DFT results

Hg2 O4 Te1 (space group #13)
functional: r2SCAN+D3(BJ)
electron effective mass: 0.22 m_0